Calculated properties

According to r²SCAN+rVV10, a cubic LaTe(100)/orthorhombic NiGe(001) junction has a work of separation per unit area of 1.55 J m⁻², a shortest nearest-neighbour distance across the interface of 2.74 Å and a contact potential difference (CPD) of -1.83 eV.